Calculated properties

| Compound | System | Theory | Mean length of the Ge atom's bonds to the host (in the third atomic layer (between the dimer rows)) [Å] | Mean length of the Ge atom's bonds to the host (in the third atomic layer (under a dimer row)) [Å] | Mean length of the Ge atom's bonds to the host (in the fourth atomic layer (between the dimer rows)) [Å] | Mean length of the Ge atom's bonds to the host (in the fourth atomic layer (under a dimer row)) [Å] | Mean length of the Ge atom's bonds to the host (in the sixth atomic layer) [Å] | Mean length of the Ge atom's bonds to the host (in the ninth atomic layer) [Å] |
|---|---|---|---|---|---|---|---|---|
| clean Si(001)-2×1, with its top two layers of Ge | neutral Ge atom on Si's site, 2.36 nm² cell | r2SCAN+rVV10 | 2.42 | 2.44 | 2.40 | 2.38 | 2.39 | 2.39 |